Calculated properties

DFT (r2SCAN) run on La3RuGa (space group Fmmm) finished: V/N = 26.4 Å³ per atom
MACE-MPA-0 (machine-learned potential) run on Sc5Pt4Sn (space group P4/mmm), +2.4% uniaxial strain along [100] finished: V/N = 19.1 Å³ per atom
PET-MAD-S 1.6 (machine-learned potential) run on Si₅Sn₇ (space group Pm) finished: compression modulus = 54 GPa
r²SCANh run on Au₃HfNaTe₄ (space group P-43m), +3.6% biaxial strain in the (001) plane, other dimensions held finished: calculated lowest direct band-gap energy E_dir = 1.508 eV
SevenNet-0 (machine-learned potential) run on SnTe₃ (space group Cmcm) (remark: doubtful: it includes the strain energy of another functional's geometry) finished: energy relative to the P4/nmm phase = 0.09 meV per atom
DFT (LDA) run on AgCdPS₄ (space group I-4), on the lattice of NaCdPS4 finished: electron effective mass m* = 0.22 m_e
DFT (r2SCAN) run on CSi₇ (space group Pm) finished: shortest Si–neighbor distance in the first coordination shell = 1.944 Å, maximum first-shell bond length around silicon = 2.433 Å
PET-MAD-S 1.6 (machine-learned potential) run on Au₂BiIn (space group P4/mmm) finished: ΔH_f = -0.07 eV atom⁻¹
PBEsol+DMFT run on MgMnCoPt (space group P42/mmc) finished: largest long-lived d-shell local moment in the paramagnetic state = 3.566 μB, highest instantaneous on-site magnetic moment of the d electrons = 3.715 μB
PBEsol+DMFT run on FeNi₆Pt₂ (space group C2/m) finished: largest long-lived d-shell local moment in the paramagnetic state = 2.643 μB, highest instantaneous on-site magnetic moment of the d electrons = 2.838 μB
DFT (r2SCAN) run on lanthanum(III) oxide (space group Pnma), -0.5% biaxial strain in the (100) plane finished: a = 6.325 Å, cell length b = 3.578 Å, lattice parameter c = 13.88 Å, density ρ = 6.893 g/cm³, mean distance to the closest neighbouring atom = 2.417 Å, shortest O–neighbor distance in the first coordination shell = 2.361 Å; vs expt.: unstrained La2O3 (P-3m1): density = 6.51 g/cm³ (theoretical full density)
revTPSS run on CuP₄Pd₃Sr₂ (space group P-4m2), -3% biaxial strain in the (001) plane (remark: doubtful) finished: density of states within about 0.2 eV of the Fermi energy = 0.317 states/eV per atom